Ge3≡Ge• dangling bond near the GeO2/Ge(001) interface, 1.5 Å into the Ge from interface 2, total charge +1, reaction: Ge-H + H on an anion → bare Ge + H2 by HISS (remark: one path at one site in one model; the end is hardly a minimum; not checked against measurements) => final-state energy minus the summed energies of the lone neutral dangling bond, gas-phase H2 and a hole at the Ge valence band edge 0.40 eV
Ge3≡Ge• dangling bond near the Al2O3/Ge(001) interface, 0.6 Å into the Ge from interface 2, the lower (001) face of Ge against Al2O3, total charge +1, reaction: Ge-H + H on an anion → bare Ge + H2 by HISS (remark: one path at one site in one model; the end was held apart, and is no minimum; not checked against measurements) => final-state energy minus the summed energies of the lone neutral dangling bond, gas-phase H2 and a hole at the Ge valence band edge 0.20 eV